First-principles data

According to HSE06 + SOC, holes in monoclinic Sr₂IrNbO₆ (space group C2/m, No. 12) has a Seebeck coefficient at 900 K (doping 1e+18 per cm³) of 831 μV/K, a Seebeck coefficient at 900 K (doping 1e+19 per cm³) of 633 μV/K, a Seebeck coefficient at 900 K (doping 1e+20 per cm³) of 434 μV/K and a Seebeck coefficient at 900 K (doping 1e+21 per cm³) of 236 μV/K. According to HSE06 + SOC, n-type carriers in monoclinic Ag₂GeF₆ (space group P2₁/c, No. 14) has a Seebeck coefficient at 900 K (doping 1e+18 per cm³) of -555 μV/K, a Seebeck coefficient at 900 K (doping 1e+19 per cm³) of -358 μV/K and a Seebeck coefficient at 900 K (doping 1e+20 per cm³) of -173 μV/K. At the r²SCAN + SOC level, holes in monoclinic Ag₃Ga(PO₄)₂ (space group C2/m, No. 12) shows a Seebeck coefficient at 900 K (doping 1e+18 per cm³) of 806 μV/K, a Seebeck coefficient at 900 K (doping 1e+19 per cm³) of 607 μV/K, a Seebeck coefficient at 900 K (doping 1e+20 per cm³) of 408 μV/K and a Seebeck coefficient at 900 K (doping 1e+21 per cm³) of 205 μV/K. At the HSE06 + SOC level, n-type carriers in wurtzite-stannite Cu₂HgGeS₄ (space group Pmn2₁, No. 31) shows a Seebeck coefficient at 900 K (doping 1e+18 per cm³) of -408 μV/K, a Seebeck coefficient at 900 K (doping 1e+19 per cm³) of -219 μV/K and a Seebeck coefficient at 900 K (doping 1e+20 per cm³) of -83 μV/K. According to r²SCAN + SOC, holes in MgCdSe2 (space group Pmc21) has a Seebeck coefficient at 900 K (doping 1e+18 per cm³) of 716 μV/K, a Seebeck coefficient at 900 K (doping 1e+19 per cm³) of 518 μV/K, a Seebeck coefficient at 900 K (doping 1e+20 per cm³) of 322 μV/K and a Seebeck coefficient at 900 K (doping 1e+21 per cm³) of 148 μV/K. At the r²SCAN + SOC level, holes in monoclinic Ba₂Nb₆O₁₅(TeO₃)₂ (space group C2/m, No. 12) shows a Seebeck coefficient at 900 K (doping 1e+18 per cm³) of 807 μV/K, a Seebeck coefficient at 900 K (doping 1e+19 per cm³) of 609 μV/K, a Seebeck coefficient at 900 K (doping 1e+20 per cm³) of 410 μV/K and a Seebeck coefficient at 900 K (doping 1e+21 per cm³) of 211 μV/K. According to r²SCAN + SOC, holes in tetragonal CuIn₃Sb₂Te₂ (space group P4̄m2, No. 115) (remark: The undoped crystal's own electrons and holes change the coefficient by 10 μV/K or more up to 10¹⁹ per cm³ at 300 K, up to 10¹⁹ at 600 K and up to 10²⁰ at 900 K, and the second set's often at heavier doping and lower temperature too. Those values, of which some even have their sign reversed, hang on the gap, and on giving electrons and holes the same relaxation time. r2SCAN usually makes a gap too narrow) has a Seebeck coefficient at 900 K (doping 1e+18 per cm³) of -101 μV/K, a Seebeck coefficient at 900 K (doping 1e+19 per cm³) of -18 μV/K, a Seebeck coefficient at 900 K (doping 1e+20 per cm³) of 183 μV/K and a Seebeck coefficient at 900 K (doping 1e+21 per cm³) of 78 μV/K. At the r²SCAN + SOC level, n-type carriers in triclinic Na₂SnGe₂O₆(OH)₂ (space group P1̄, No. 2) shows a Seebeck coefficient at 900 K (doping 1e+18 per cm³) of -524 μV/K, a Seebeck coefficient at 900 K (doping 1e+19 per cm³) of -327 μV/K and a Seebeck coefficient at 900 K (doping 1e+20 per cm³) of -146 μV/K.